DFT results

crystal & space group & method & modulus of rigidity (Hill average) [GPa] & aggregate Young's modulus Y (VRH) [GPa] & Poisson's ratio (Hill) & calculated Vickers hardness (empirical relation) [GPa] & speed of sound (longitudinal, polycrystalline) [km s⁻¹] & v$_t$ (polycrystal) [km s⁻¹] \\
\hline
rhombohedral ordered Ge$_{0.2}$Si$_{0.8}$C & R3m & PET-OMat-S (machine-learned potential) & 173.5 & 403.7 & 0.164 & 26.19 & 10.71 & 6.790 \\